Calculated properties

At the optB88-vdW//r²SCAN+rVV10 level, bis(cyclopentadienyl)dimethylhafnium adsorbed on a full inhibitor layer of bis(dimethylamino)dimethylsilane (bound by SiMe2(NMe2)2 → SiC4H12N* + C2H6N*; 1.3 per nm²) on clean tungsten (110) surface (surface cell area 1.48 nm²) (remark: not checked against measurements) shows an adsorption energy for molecular (undissociated) adsorption, negative if favourable of -0.89 eV.
According to r²SCAN+SOC, CaCu₅ in P6/mmm (remark: not checked against measurements) has a total Fermi surface area, summed over both spins of 31.5 Å⁻², an average Fermi velocity of 8.45 ×10⁵ m/s and an electronic density of states at the Fermi energy, N(EF) of 0.366 states/(eV atom).
According to PBEsol on r²SCAN+rVV10 geometries, SrZrO₃ (perovskite) (biaxially strained (111) film, ε = +2%, space group P21/c, pseudo-cubic frame with a ≤ b ≤ c) (remark: not checked against measurements) has a mean Born effective charge Z*aa of O of -2.82 e, an average Born effective charge of O along the b axis of -2.82 e and a ⟨Z*cc⟩ of O of -2.80 e.
At the DD-PBE0 on r²SCAN geometries level, a single Cu impurity atom in a borosilicate glass of composition four B to 15 Si (defect charge -1, EF at mid-gap, mean over cells (lowest-energy site in each)) (remark: not checked against measurements; the glass is a bond-switching model) shows a solution energy relative to an isolated Cu atom of 3.05 eV.